Calculated properties

[HSE06] HfO2/nitrided SiO2/Si(001), Si atom (bonded to 1 F at 1.59 Å, 1 O at 1.64 Å and 2 Si at 2.34 Å; bonded to the added F; 0.5 Å into the Si from the Si/SiO2 interface at the channel's upper face) at a Si dangling bond (backed by two Si and one O) with added F (charge 0; 0.2 Å into the amorphous SiO2 from the Si/SiO2 interface at the channel's upper face) in a stack (remark: one small model of the interface): IAO partial charge on Si in the ground state = 1.15 e
[HSE06] pseudomorphic Si0.5Ge0.5 layer on the Si(001) substrate, Si atom (bonded to 2 Si at 2.36 Å and 1 Ge at 2.47 Å; 2.1 Å from the defect's centre; 0.7 Å into the Si from the interface) at a Ge vacancy (charge -1; spin moment 1 μB; 0.7 Å into the Si0.5Ge0.5 from the interface) in a stack (remark: one small model of the interface; includes a wider rearrangement of the stack; atoms move off their sites): IAO partial charge on Si in the ground state = -0.12 e
[HSE06] SiO2-covered 4H-SiC(11-20), Si atom (bonded to 2 O at 1.62 to 1.74 Å and 2 C at 1.86 to 1.88 Å; 1.9 Å from the defect's centre; 0.7 Å into the 4H-SiC from the interface) at a C vacancy (charge 0; 0.8 Å into the 4H-SiC from the interface) in a stack (remark: one small model of the interface; atoms move off their sites): IAO partial charge on Si in the ground state = 1.45 e
[HSE06] SiO2 over Si3N4, Si atom (bonded to 3 O at 1.63 to 1.65 Å and 1 N at 1.71 Å; 0.0 Å from the defect's centre; 1.0 Å into the amorphous Si3N4 from the interface) at a regular Si atom (as a self-trapping site) (charge -2; 1.0 Å into the amorphous Si3N4 from the interface) in a stack (remark: one small model of the interface; a lower structure may be missing): IAO partial charge on Si in the ground state = 1.70 e
[HSE06] Si0.75Ge0.25(001) channel strained to Si with HfO2/SiO2 as gate dielectric, Si atom (bonded to 1 Cl at 2.08 Å, 2 Ge at 2.34 Å and 1 Si at 2.46 Å; bonded to the added Cl; 0.8 Å into the Si0.75Ge0.25 from the Si0.75Ge0.25/SiO2 interface at the channel's lower face) at a Si dangling bond (backed by two Ge and one Si) with added Cl (charge 0; 0.1 Å into the Si0.75Ge0.25 from the Si0.75Ge0.25/SiO2 interface at the channel's lower face) in a stack (remark: one small model of the interface; the alloy is an ordered stand-in): IAO partial charge on Si in the ground state = 0.29 e
[HSE06] nitrided Si(001)/SiO2 stack, Si atom (bonded to 1 Cl at 2.06 Å and 3 Si at 2.34 to 2.39 Å; bonded to the added Cl; 1.4 Å into the Si from the interface) at a Si dangling bond (backed by three Si) with added Cl (charge 0; 0.4 Å into the Si from the interface) in a stack (remark: one small model of the interface): IAO partial charge on Si in the ground state = 0.30 e